DFT results

With r²SCAN, we obtain for Ba1 Cd1 P2 Sn1(0001) in R-3m an E_surf of 0.23 J/m².
Calculations on Ge3 La4(211) in I-43d with r²SCAN yield an E_surf of 0.98 J/m².
Calculations on Bi1 O2 Sc2(001) in I4/mmm with r²SCAN yield an E_surf of 0.81 J/m².
Calculations on Cu2 Hg1 S2 Si1 Te2(100) in C2 with r²SCAN (remark: may be polar) yield an E_surf of 0.81 J/m².
With r²SCAN, we obtain for the (211) surface of tolovkite (IrSbS) in P213 (remark: may be polar) an E_surf of 1.57 J/m².
Calculations on F8 S1 Si1(100) in P-4 with r2SCAN+rVV10 yield an E_surf of 0.03 J/m².
Calculations on Cd1 S2 Zn1(100) in I-42d with r2SCAN+rVV10 yield an E_surf of 0.82 J/m².
With r²SCAN, we obtain for Cr1 Ni2 O8 W1(211) in Amm2 an E_surf of 0.61 J/m².
With r²SCAN, we obtain for F6 N1 Nb1 O1(1-10) in P-1 an E_surf of 0.11 J/m².
With r²SCAN, we obtain for B8 Hf3 O24 Si1 Sr4(01-15) in R-3 an E_surf of 0.92 J/m².
Calculations on Cd1 Mg1 Sb4(010) in F222 with r2SCAN+rVV10 yield an E_surf of 0.58 J/m².
Calculations on B5 C1 N4(11-23) in R3m with r²SCAN yield an E_surf of 2.78 J/m².